First-principles data

* α-cristobalite SiO₂(101) with a single-silanol density of 4.9 nm⁻², reaction O-B(OMe)2* + H2O → O-B(OH)(OMe)* + MeOH (co-reactant's ligand exchange; following O-H* + B(OMe)3 → O-B(OMe)2* + MeOH; the grafted B is bonded to one O of the surface), simulation cell of area 1.63 nm²: RPBE//r2SCAN+rVV10 (remark: r2SCAN+rVV10 missed its lab check on barriers; a higher saddle may lie on the way) Ea (from the adsorbed state) 0.97 eV, saddle-point energy relative to the reactant asymptote 0.60 eV, reverse barrier from the adsorbed products 0.77 eV, maximum rise in energy from any state to a later one on the full reaction and desorption profile 0.97 eV
* β-Si₃N₄(10-10) surface with 4.5 NH₂ groups and 4.5 NH groups per nm², etch step (*N)2SiF2 + HCl(g) → (*N)SiClF2 + *NH (HCl breaking the Si-N back bond; once the site has reacted with 1 HF), in-plane cell area of 1.32 nm²: HSE06-D3(BJ)//r2SCAN+rVV10 with a ωB97M-V cluster correction (remark: r2SCAN+rVV10 missed its lab check on barriers; a higher saddle may lie on the way; a proton is already shared or passed in the adsorbed state; the saddle covers only a later part of the step) energy barrier from the adsorbed reactants to the transition state 2.41 eV